Task: estimate the optPBE-vdW result for Sb replacing S (Sb_S) (site 1 of 3) in In5Ga3Se5S3 (P3m1) (substitution level 1/9) (remark: doubtful: it includes the strain energy of another functional's geometry).
Answer: substitutional energy 1.51 eV

Task: estimate the PET-OMat-S (machine-learned potential) result for W replacing Zn (W_Zn) in orthorhombic ZnGeN2 (Pna2_1) (substitution level 1/8).
Answer: substitutional energy 4.49 eV

Task: estimate the r²SCAN result for Sn substituting for Pb in La2Pd2Pb (P4/mbm) (1 in 6).
Answer: substitutional energy -0.21 eV

Q: What does LDA give for N substituting for S in Sr2Fe3O3S2 (Pbam) (1 in 8) (remark: doubtful: it includes the strain energy of another functional's geometry)?
A: The substitutional energy is 2.17 eV.

Task: estimate the PBEsol result for Zn replacing Al (Zn_Al) in B2 CoAl (Pm-3m) (substitution level 1/16).
Answer: substitutional energy 1.05 eV

Q: What does PBEsol give for Ga substituting for Si in Ca2Pd3Si (R-3m) (1 in 4)?
A: The substitutional energy is 0.15 eV.

Q: What does PBEsol give for Te replacing Zn (Te_Zn) in wurtz-stannite Cu2ZnSiS4 (substitution level 1/4)?
A: The substitutional energy is 3.26 eV.

Task: estimate the OFR2 result for Ge replacing Ta (Ge_Ta) in anti-CdI2-type Ta2C (substitution level 1/18) (remark: doubtful: it includes the strain energy of another functional's geometry).
Answer: substitutional energy 3.34 eV

Task: estimate the PBEsol result for Pd replacing Ag (Pd_Ag) in La4AgZn3 (P4/mmm) (substitution level 1/4).
Answer: substitutional energy -0.89 eV

Q: What does PET-OMat-S+D3(BJ) (machine-learned potential) give for Bi substituting for Mo in 3R-MoS2 (R3m) (1 in 12)?
A: The substitutional energy is 5.48 eV.

Task: estimate the r²SCAN result for As substituting for Ge in SiGe (Pnnm) (1 in 16).
Answer: substitutional energy 0.69 eV

Task: estimate the r²SCAN result for Sb substituting for S (site 2 of 2) in Sn2S3Se (C2) (1 in 18).
Answer: substitutional energy 1.44 eV

Task: estimate the r²SCAN+SOC result for Hf replacing vanadium (Hf_V) (site 1 of 3) in V5Mo (P-3m1) (substitution level 1/30) (remark: doubtful: it includes the strain energy of another functional's geometry).
Answer: substitutional energy 0.98 eV

Task: estimate the PBEsol result for Ge substituting for Ga in TiPt2Ga (Pmmn) (1 in 8).
Answer: substitutional energy 0.53 eV

Task: estimate the HSE06 result for Pb replacing In (Pb_In) in Zr5In (P-62m) (substitution level 1/6).
Answer: substitutional energy 0.23 eV

Task: estimate the r²SCAN+D3(BJ)-ATM result for Y replacing Ti (Y_Ti) in δ′-Ti2N (I4_1/amd) (substitution level 1/20).
Answer: substitutional energy 1.55 eV

Task: estimate the r²SCAN result for Rh substituting for Sn in Sr2SnO4 (Cmce) (1 in 4).
Answer: substitutional energy 3.20 eV

Q: What does r²SCAN give for Te substituting for P in InGa3PAs3 (P3m1) (1 in 4) (remark: doubtful)?
A: The substitutional energy is 0.77 eV.

Task: estimate the r²SCAN result for Ni replacing Cd (Ni_Cd) in cinnabar-type CdTe (P3_121) (substitution level 1/12).
Answer: substitutional energy 1.50 eV

Q: What does r²SCAN give for N substituting for O in Sr2ScRuO6 (R-3) (1 in 18) (remark: not the ground state; doubtful: two programs disagree under PBEsol)?
A: The substitutional energy is 4.16 eV.

Task: estimate the HSE06 result for Y replacing Ag (Y_Ag) in AgBC4N4 (P-43m) (substitution level 1/4) (remark: doubtful: it includes the strain energy of another functional's geometry).
Answer: substitutional energy -1.38 eV

Q: What does PET-MAD-S 1.6 (machine-learned potential) give for Ge replacing In (Ge_In) (next to 6 Pd) in Y2PtPd3In2 (P3m1) (substitution level 1/8)?
A: The substitutional energy is 0.02 eV.

Q: What does r²SCAN-L give for Hg replacing Zn (Hg_Zn) (4-fold site) in Ca2Zn3GaGe4 (C222) (substitution level 1/9) (remark: doubtful: it includes the strain energy of another functional's geometry)?
A: The substitutional energy is 0.67 eV.

Q: What does HSE06 give for Au replacing Ag (Au_Ag) in Y2PdAg (Fm-3m) (substitution level 1/8)?
A: The substitutional energy is -1.14 eV.